| Formula | Case | Theory | Remark | Harmonic wavenumber [cm-1] |
|---|---|---|---|---|
| α-cristobalite SiO2(101) with 4.9 single silanols per nm² | band of the bend of OH bonded to Hf and Si (one mode per cell) at the reacting site after the step Hf-O-H* + SiH3(NiPr2) → Hf-O-SiH3* + HNiPr2 (earlier: HfCl4 binds at O-H and loses Cl as HCl, then H2O replaces the grafted group's Cl with OH, releasing HCl (three times)), 1.6 nm² cell | rev-vdW-DF2 | such values missed their lab check in r2SCAN+rVV10; the product may have lower forms | 984 |